Computed values

When a Br-for-O substitution (site 4 of 5) in X1-La₂SiO₅ (1-in-40 replacement) is calculated with r2SCAN0, the calculated maximum gap around the Fermi energy is 5.190 eV, the calculated gap between the highest occupied and lowest unoccupied levels is 1.925 eV, the total magnetic moment per cell is 1 μB and the highest spin moment of any atom is 0.277 μB. When La2SiO5 (P21/c) is measured, the optical gap is 4.94 eV (undoped, indirect-allowed Tauc plot, diffuse reflectance).
When Mn2TiS4 (C2/m) is calculated with GGA-PBEsol (remark: without LO-TO splitting), the maximum zone-center phonon frequency (no LO-TO splitting) is 367 1/cm.